Computed values

Calculations on an O atom (bonded to 2 In and 2 Zn; 3.37 Å from the defect) at interstitial H (charge -1; as a hydroxyl; nearest metals Zn at 2.4 Å, Zn at 2.4 Å, Zn at 2.5 Å, In at 2.7 Å and In at 3.0 Å) in a-InZnO (In:Zn = 1:1) with DFT-r2SCAN (remark: such values missed their lab check; a learned potential made the glass; it may ionize in a larger cell; metals trap two of the electrons, and in HSE06 such forms are almost never as stable as charge +1) yield a ¹⁷O quadrupolar coupling constant C_Q of 2.40 MHz and an asymmetry parameter η of the electric field gradient tensor of 0.36.
With r2SCAN+rVV10, we obtain for HfO2 (polar orthorhombic, Pca2_1) co-doped with Gd on 6.25% and Ti on 3.12% of cation sites, with charge-compensating vacancies on 1.56% of the O sublattice (at zero stress, single quasirandom Hf29Gd2TiO63 supercell without domain walls, tensor axes: 1 long axis, 3 along P (P = 0 in fluorite)) (remark: not checked against measurements) an elastic tensor component C11 of 380 GPa, an elastic tensor component C22 of 397 GPa, an elastic tensor component C33 of 397 GPa, an elastic tensor component C23 of 133 GPa, an elastic tensor component C13 of 120 GPa and an elastic tensor component C12 of 151 GPa.
Calculations on an orthorhombic (Pca2_1) Hf0.5Zr0.5O2(001) ferroelectric capacitor with Mo(110) electrodes at zero bias (8 cation planes thick, ordered alloy, bcc Mo strained to fit the film, abrupt single-domain model, polarization counted from cubic fluorite, with 1/6 O removed for each outermost cation at its top interface, polarized toward the top interface) with LDA on r2SCAN+rVV10 geometries (remark: not checked against measurements; includes any change in the interface's reconstruction) yield an energy relative to the stoichiometric interface (O2 reference at 0 K, uncorrected) of 4.45 eV per O removed.
With rev-vdW-DF2, we obtain for a cluster of 3 silver atoms on an octahedrally coordinated (1T) HfS2 monolayer (putative global minimum, unreacted with the surface) (remark: the same calculation in r2SCAN+rVV10 missed its lab check) an island binding energy per atom with respect to well-separated adatoms (> 0 if bound) of 0.39 eV, a detachment energy of one atom to an isolated adatom of 1.17 eV, a formation energy per atom relative to the bulk metal of 1.07 eV and an average energy per atom needed to remove all atoms of the cluster from the surface to vacuum as free atoms of 1.70 eV.
Calculations on an M-phase (P21/c) Hf0.5Zr0.5O2 (111) film with 2 layers of metal ions and vacuum on both sides (bare, with alternating planes of hafnium and zirconium) with HSE06 on r2SCAN+rVV10 geometries (remark: this method missed its lab check; the k-mesh can miss a band edge) yield an ionization energy from the bulk VBM averaged over both surfaces of 7.97 eV.
With r2SCAN+rVV10, we obtain for hexamethyldisilazane adsorbed on clean copper (111) surface (surface cell area 0.88 nm²) (remark: crowded by its periodic images) a shortest H–Cu distance between the molecule and the surface (H in the molecule, Cu in the surface) of 2.30 angstrom and a net Bader charge of the adsorbed molecule of -0.06 e.
With HSE06 on r2SCAN+rVV10 geometries, we obtain for orthorhombic Pca2₁ Hf0.5Zr0.5O2 ((101) thin film under -1% biaxial strain, one quasirandom Hf16Zr16O64 supercell) (remark: not checked against measurements) a theoretical bandgap of 5.74 eV.
With r2SCAN+rVV10, we obtain for the reaction ZnEt2 → C4H9Zn* + H* (by C-H scission, on the surface's metal atoms; ZnEt2 = diethylzinc) on TiN (100), bare (surface cell area 1.16 nm²) (remark: this method missed its lab check on barriers) a ΔE‡ (from the adsorbed state) of 1.79 eV and a transition-state energy referenced to the reactants at infinite separation of 0.51 eV.
Calculations on gaseous Ru(PhEt)(C4H6) (name: (butadiene)(ethylbenzene)ruthenium) with ωB97M-V without VV10//ωB97X-D3(BJ) (remark: not checked against measurements) yield a mean electronic polarisability at zero frequency of 24.5 Å3.
Calculations on near-interfacial V_O defect with one N atom added, a-Al2O3 on a-InGaZnO4 (in the amorphous InGaZnO4, 1.6 Å away from interface 2) with HISS (remark: one site in one model; not checked against measurements) yield a binding energy with respect to atomic N (positive = exothermic binding), q = 0 → 0 of 3.70 eV and an energy required to remove the N atom to a free atom, with the Fermi level at the CBM of amorphous InGaZnO4 of 4.98 eV.
Calculations on In on Si's site with added H near the interface of SiO2 on Si(001) (3.6 Å into the Si from interface 1) with DFT-HSE06 (remark: one site in one model; not checked against measurements) yield a binding energy Eb (> 0 if bound) with respect to the H interstitial 7.1 Å deep in Si, for EF at the Si VBM of 1.00 eV, an Eb (relative to H_i at 7.1 Å depth in Si, EF = EV + Eg/2 of Si, positive if bound) of 1.23 eV and an E_bind w.r.t. interstitial H lying 7.1 Å into the Si (εF = E_CBM of Si, positive if exothermic) of 0.57 eV.
With ωB97X-D3(BJ), we obtain for gaseous Ru(C6H6)⁺ (doublet, cation of: (benzene)ruthenium) a shortest centre–ligand Ru–C bond distance of 2.146 angstrom and a longest Ru–C distance from the central atom to a ligand of 2.258 angstrom.
With r2SCAN+rVV10, we obtain for hydroxylated β-Ga2O3(010) (5.8 terminal and 5.8 bridging OH/nm²) after adsorption of 4.4 HF/nm² (1.37 nm² supercell) (remark: from a provisional projection) an average ICOHP of the F-Ga bonds for added F coordinated to 1 Ga of -5.22 eV and a mean fluorine–gallium bond order (ICOBI) for added fluorine bound to 1 Ga of 0.43.
Calculations on thin melt-quenched Ta film on fcc Rh(111) (26 atoms/nm² layer, averaged over 2 samples, 100 Å² surface cell) with r2SCAN + Boltzmann transport (remark: this method missed its lab check; a learned potential made the layer; so thin a layer can crystallize, which makes the result depend on the cell; the samples are probably one ordered structure) yield a diffuse scattering fraction 1 - p (0 for specular scattering) of 0.789 and a thickness-normalized surface resistivity contribution, Δρ·t per surface, thick film of 4.09 μΩ cm nm.
Calculations on one CH4 molecule in amorphous SiO2 (at one cell's bottleneck, in a ring of 9 Si and 9 O atoms, centred 2.59 Å from the nearest atom of the undisturbed glass, closest contact H to O 2.31 Å) with r2SCAN+rVV10 (remark: not checked against measurements; a learned potential made the glass) yield an activation energy of permeability (peak of the lowest-barrier path across the glass, gas-phase reference) of 0.20 eV, a migration energy Em (deepest site to the peak of the lowest-barrier path across the glass) of 0.51 eV and a zero-point energy correction to the permeation barrier of 0.09 eV.
With DFT-r2SCAN, we obtain for Si3N4 [#176] (β-Si3N4 prototype, stretched along [2-1-10] with all other strains free to relax) a true tensile stress σ at ε = 1% of 3.47 GPa, a true tensile stress σ at ε = 2.5% of 8.73 GPa, a true tensile stress σ at ε = 5% of 17.5 GPa, a true tensile stress σ at ε = 7.5% of 26.1 GPa, a true tensile stress σ at ε = 10% of 34.3 GPa and a true tensile stress σ at ε = 12.5% of 42.0 GPa.